{"compound": "ZnCo2V2", "space_group": "P4/mbm, #127", "system": "Vac_Co[0] center, 30-atom cell", "method": "hybrid DFT (HSE06)", "density of states N(E) averaged over approximately EF ± 0.4 eV [states/eV per atom]": 0.427}